Simulation summary

transition-state theory on HSE06-D3(BJ)//r²SCAN+rVV10 (no better than guessing on published processes) gives the initial uptake of bis(acetylacetonato)dicarbonylruthenium with no inhibitor on Cu₂O(100) at a bridging OH coverage of 5.6 nm⁻² (a proxy for the native oxide on Cu) versus amorphous SiO₂ at a surface OH coverage of 4.1 nm⁻² (under 10 Pa of precursor) (remark: r2SCAN+rVV10 missed its lab check on sticking probabilities; first steps on ideal surfaces, not a film's selectivity; one patch of a glass that a learned potential made; the limits are for a further step that takes 1 s or no time; the slab has a lower form; this approach missed its lab check on selectivity; uptake on SiO2 is rough; uptake on oxidised Cu is rough) a lower bound of log10 of the oxidized-Cu-to-SiO₂ uptake-rate ratio at 150 °C of -4.4 and an upper limit of lg(R_Cu,ox/R_SiO₂) at T = 150 °C of 2.5.